Calculated properties

Q: What does DFT (r2SCAN) give for rhombohedral HgBaF4 (R-3m)?
A: The cell volume per atom is 16.9 A^3/atom.

Q: What does DFT (r2SCAN) give for RbB3O5 (P41)?
A: The crystal density is 2.55 g/cm³, the energy above the convex hull of competing phases is 34 meV/atom and the cohesive energy Ec is 6.27 eV/atom.